Computed values

Within HSE06 hybrid DFT, Au substituting for Mo in 2H-molybdenum(IV) sulfide (Δμ_i = 0 for all elements, relative to the elemental phases) (remark: a lower state may be missing; a hybrid suits this metal reservoir poorly; not checked against measurements) is found to have a defect formation energy at the valence band maximum (q = -2) of 9.37 eV.